a-InGaZnO$_{4}$ (cooling rate 270 K/ps), In atom (bonded to 5 O; to 6 O without the defect; 2.58 Å from the defect) at an O vacancy (charge +2; the missing O was bonded to 1 In and 3 Zn; nearest metals Zn at 1.9 Å, Zn at 2.1 Å, In at 2.6 Å, Zn at 2.9 Å and Ga at 3.3 Å)
functional: HSE06 on r2SCAN geometries
remark: such values missed their lab check, which had only other elements; a learned potential made the glass; includes a lasting rearrangement of the glass
¹¹⁵In NQCC (C_Q): 195 MHz